Task: estimate the PET-MAD-S 1.6 (machine-learned potential) result for AlB2-type NbB2 (P6/mmm).
Answer: maximum zone-centre vibrational frequency of the computational cell 758.6 cm⁻¹

Q: What does PBE+D4 give for a sheet of B2PN?
A: The maximum zone-centre vibrational frequency of the computational cell is 1243 cm⁻¹.

Q: What does GGA-PBEsol give for ordered Zn0.25Cd0.75Te (No. 215)?
A: The maximum zone-centre vibrational frequency of the computational cell is 168.0 cm⁻¹ and the excess enthalpy over a mechanical mixture of F-43m CdTe and F-43m ZnTe is 6.421 meV/atom.

Q: What does LDA give for Hf2MoWO10 (No. 8)?
A: The maximum zone-centre vibrational frequency of the computational cell is 1006 cm⁻¹ and the excess enthalpy over a mechanical mixture of Pm HfWO5 and Pm HfMoO5 is 0.806 meV/atom.

Q: What does GGA-PBE give for La4As3N (No. 221)?
A: The maximum zone-centre vibrational frequency of the computational cell is 169.5 cm⁻¹.

Q: What does GGA-PBE give for In2AlGaN4 (Pm)?
A: The maximum zone-centre vibrational frequency of the computational cell is 678.1 cm⁻¹ and the excess enthalpy over a mechanical mixture of Pmn21 InGaN2 and Pmn21 InAlN2 is 1.585 meV/atom.

Task: estimate the PET-OMAD-S (machine-learned potential) result for a two-dimensional crystal of ordered GeSe0.75S0.25.
Answer: maximum zone-centre vibrational frequency of the computational cell 295.2 cm⁻¹ and ΔE_mix vs. isostructural 2D GeSe and 2D GeS 3.520 meV/atom

Q: What does RPBE give for ordered AlAs0.5P0.5 (No. 115)?
A: The maximum zone-centre vibrational frequency of the computational cell is 395.5 cm⁻¹ and the excess enthalpy over a mechanical mixture of F-43m AlP and F-43m AlAs is 8.562 meV/atom.

Task: estimate the PET-OMAD-S (machine-learned potential) result for CsRbAgBiBr6 (No. 99).
Answer: maximum zone-centre vibrational frequency of the computational cell 151.1 cm⁻¹

Task: estimate the GGA-PBE result for AlIn3P2AsSb (Pmm2).
Answer: maximum zone-centre vibrational frequency of the computational cell 367.4 cm⁻¹ and excess enthalpy over a mechanical mixture of Pmm2 In4P2AsSb and Pmm2 Al4P2AsSb 6.356 meV/atom

Q: What does GGA-PBE give for a two-dimensional crystal of Mg2Sb2Se5S?
A: The maximum zone-centre vibrational frequency of the computational cell is 337.5 cm⁻¹.

Q: What does GGA-PBEsol give for ZrTiSi2O8 (Pm)?
A: The maximum zone-centre vibrational frequency of the computational cell is 1118 cm⁻¹.

Q: What does optB88-vdW give for LaLuN2 (No. 123)?
A: The maximum zone-centre vibrational frequency of the computational cell is 430.9 cm⁻¹.

Task: estimate the Stillinger-Weber (force field) result for ordered HgTe0.5Se0.5 (No. 115).
Answer: maximum zone-centre vibrational frequency of the computational cell 205.3 cm⁻¹ and excess enthalpy over a mechanical mixture of F-43m HgTe and F-43m HgSe 8.210 meV/atom

Q: What does LDA give for Sn2Pb2SeS3 (No. 123)?
A: The maximum zone-centre vibrational frequency of the computational cell is 134.3 cm⁻¹.

Q: What does GGA-PBEsol give for NaLiBi2O6 (R32)?
A: The maximum zone-centre vibrational frequency of the computational cell is 637.1 cm⁻¹.

Q: What does PET-OMat-S (machine-learned potential) give for Pb2SnGeCl8 (No. 6)?
A: The maximum zone-centre vibrational frequency of the computational cell is 269.6 cm⁻¹.

Q: What does MACE-MPA-0+D3(BJ) (machine-learned potential) give for Sr4Hf2ZrTiO12 (P4/m)?
A: The maximum zone-centre vibrational frequency of the computational cell is 832.6 cm⁻¹.

Task: estimate the PET-OMat-S (machine-learned potential) result for ordered Na0.25Li0.75Cl (No. 221).
Answer: maximum zone-centre vibrational frequency of the computational cell 265.4 cm⁻¹ and excess enthalpy over a mechanical mixture of Fm-3m NaCl and Fm-3m LiCl 32.20 meV/atom

Q: What does MACE-MPA-0+D3(BJ) (machine-learned potential) give for CuAu-ordered In0.5Ga0.5Sb?
A: The maximum zone-centre vibrational frequency of the computational cell is 202.2 cm⁻¹ and the excess enthalpy over a mechanical mixture of F-43m InSb and F-43m GaSb is 6.068 meV/atom.

Task: estimate the GGA-PBEsol result for SnSi (Cmc21).
Answer: maximum zone-centre vibrational frequency of the computational cell 343.5 cm⁻¹ and ΔE_mix vs. P63/mmc Si and P63/mmc Sn 139.5 meV/atom

Q: What does LDA give for SbAs (No. 160)?
A: The maximum zone-centre vibrational frequency of the computational cell is 201.6 cm⁻¹.

Q: What does LDA give for In2AlGaSb4 (Pm)?
A: The maximum zone-centre vibrational frequency of the computational cell is 307.5 cm⁻¹ and the excess enthalpy over a mechanical mixture of Pmn21 InGaSb2 and Pmn21 InAlSb2 is 1.127 meV/atom.

Q: What does SevenNet-l3i5 (machine-learned potential) give for HfTi3S4O4 (No. 65)?
A: The maximum zone-centre vibrational frequency of the computational cell is 663.8 cm⁻¹.